1. bare W(110), ordered monolayer of the phosphonic acid C6H6F9O3P (R-PO(OH)2 → RPO3H* + ½ H2, R = 1H,1H,2H,2H-perfluorohexyl), 2.36 molecules per nm², 1 per cell: optB88-vdW on rev-vdW-DF2 geometries (remark: this kind of calculation missed its lab check; such changes were mostly too negative; noisy by about 0.05 eV) change in work function on coating -1.67 eV
2. pristine (0001) face of the α polymorph of Al2O3, ordered monolayer of the phosphonic acid C11H25O4P (R-PO(OH)2 → RPO3H* + H*, R = 11-hydroxyundecyl, H* on a surface anion), 3.41 molecules per nm², 2 per cell: optB88-vdW on rev-vdW-DF2 geometries (remark: this kind of calculation missed its lab check; such changes were mostly too negative; protons moved, so the layer isn't quite the equation's product; includes a rearrangement of the surface) change in work function on coating (the step in the vacuum level, with no band bending) 0.34 eV
3. Ru(0001) (clean surface), ordered monolayer of the phosphonic acid C6H7O3P (R-PO(OH)2 → RPO3H* + ½ H2, R = phenyl), 3.17 molecules per nm², 1 per cell: optB88-vdW on rev-vdW-DF2 geometries (remark: this kind of calculation missed its lab check; such changes were mostly too negative; noisy by about 0.05 eV) change in work function on coating -2.47 eV
4. bare TiN(100), ordered monolayer of the thiol C18H38S (R-SH → RS* + ½ H2, R = octadecyl), 3.2 molecules per nm², 2 per cell: r²SCAN+rVV10 on rev-vdW-DF2 geometries (remark: this kind of calculation missed its lab check; such changes were mostly too negative) change in work function on coating 0.83 eV
5. Mo(110) (clean surface), ordered monolayer of the amine C10H6F17N (R-NH2 → RNH2*, R = 1H,1H,2H,2H-perfluorodecyl), 3.58 molecules per nm², 1 per cell: BEEF-vdW on rev-vdW-DF2 geometries (remark: this kind of calculation missed its lab check; such changes were mostly too negative) change in work function on coating -1.05 eV
6. bare monoclinic HfO2(001) substrate, ordered monolayer of the carboxylic acid C19H38O2 (R-COOH → RCOO* + H*, R = octadecyl, H* on a surface anion), 3.79 molecules per nm², 1 per cell: BEEF-vdW on rev-vdW-DF2 geometries (remark: this kind of calculation missed its lab check; such changes were mostly too negative; includes a rearrangement of the surface) change in work function on coating (the step in the vacuum level, with no band bending) -1.73 eV
7. Cu(100) (clean surface), ordered monolayer of the thiol C11H24S (R-SH → RS* + ½ H2, R = undecyl), 4.51 molecules per nm², 2 per cell: optB88-vdW on rev-vdW-DF2 geometries (remark: this kind of calculation missed its lab check; without the metal adatoms that real thiolates bind; such changes were mostly too negative; noisy by about 0.05 eV) change in work function on coating -1.79 eV
8. bare monoclinic WO3(001), ordered monolayer of the sulfonic acid C18H38O3S (R-SO3H → RSO3* + H*, R = octadecyl, H* on a surface anion), 1.84 molecules per nm², 1 per cell: optB88-vdW on rev-vdW-DF2 geometries (remark: this kind of calculation missed its lab check; such changes were mostly too negative; protons moved, so the layer isn't quite the equation's product) change in work function on coating (the step in the vacuum level, with no band bending) -0.47 eV
9. bare anatase TiO2(101), ordered monolayer of the alcohol C8H18O (R-OH → RO* + H*, R = octyl, H* on a surface anion), 3.45 molecules per nm², 2 per cell: BEEF-vdW on rev-vdW-DF2 geometries (remark: this kind of calculation missed its lab check; such changes were mostly too negative; protons moved, so the layer isn't quite the equation's product) change in work function on coating (the step in the vacuum level, with no band bending) -1.43 eV
10. Ag(111) (clean surface), ordered monolayer of the thiol C4H10S (R-SH → RS* + ½ H2, R = butyl), 3.97 molecules per nm², 2 per cell: BEEF-vdW on rev-vdW-DF2 geometries (remark: this kind of calculation missed its lab check; without the metal adatoms that real thiolates bind; such changes were mostly too negative) change in work function on coating -0.37 eV
11. Co(0001) (clean surface), ordered monolayer of the phosphonic acid C4H11O3P (R-PO(OH)2 → RPO3H* + ½ H2, R = butyl), 3.17 molecules per nm², 1 per cell: BEEF-vdW on rev-vdW-DF2 geometries (remark: this kind of calculation missed its lab check; such changes were mostly too negative) change in work function on coating -1.80 eV
12. (2×1) phase of H on Si(100) with all dimers doubly occupied (one H per dimer atom), ordered monolayer of the alkene C8H7F9 (Si-H* + R-CH=CH2 → Si-CH2CH2R*, R = 1H,1H,2H,2H-perfluorohexyl), 2.26 molecules per nm², 2 per cell: optB88-vdW on rev-vdW-DF2 geometries (remark: this kind of calculation missed its lab check; such changes were mostly too negative) change in work function on coating (the step in the vacuum level, with no band bending) 0.44 eV
13. α-quartz SiO2(0001) surface with a geminal silanol density of 9.7 nm⁻², ordered monolayer of the silanetriol C12H12O3Si (O-H* + R-Si(OH)3 → O-Si(OH)2R* + H2O, R = biphenyl-4-yl), 4.87 molecules per nm², 2 per cell: r²SCAN+rVV10 on rev-vdW-DF2 geometries (remark: this kind of calculation missed its lab check; such changes were mostly too negative; the silanes aren't cross-linked; includes a rearrangement of the surface) change in work function on coating (the step in the vacuum level, with no band bending) -1.70 eV
14. bare Pt(111), ordered monolayer of the thiol C4H10S (R-SH → RS* + ½ H2, R = butyl), 5 molecules per nm², 1 per cell: r²SCAN+rVV10 on rev-vdW-DF2 geometries (remark: this kind of calculation missed its lab check; such changes were mostly too negative) change in work function on coating -2.32 eV
15. bare Ta(110), ordered monolayer of the carboxylic acid C9H18O2 (R-COOH → RCOO* + ½ H2, R = octyl), 4.35 molecules per nm², 1 per cell: BEEF-vdW on rev-vdW-DF2 geometries (remark: this kind of calculation missed its lab check; such changes were mostly too negative; a carboxylate has bent over, and binds through its carbon too) change in work function on coating -1.52 eV
16. bare monoclinic ZrO2(-111) substrate, ordered monolayer of the carboxylic acid C11H5F17O2 (R-COOH → RCOO* + H*, R = 1H,1H,2H,2H-perfluorodecyl, H* on a surface anion), 2.25 molecules per nm², 1 per cell: rev-vdW-DF2 (remark: this kind of calculation missed its lab check; such changes were mostly too negative) change in work function on coating (the step in the vacuum level, with no band bending) 0.11 eV